Simulation summary

Ti4Te5 (C2/m) was studied in r2SCAN+rVV10 (remark: the magnetic order is undecided), where its maximum local moment m$_{max}$ equals 1.29 μ_B, its volume magnetization μ$_{0M}$ equals 0.21 T, its modulus of the electron spin polarization P(E$_{F}$) equals 77 % and its magnetic energy difference ΔE = E$_{other}$ − E$_{FM}$ (lowest-energy other order) equals -7 meV per magnetic atom.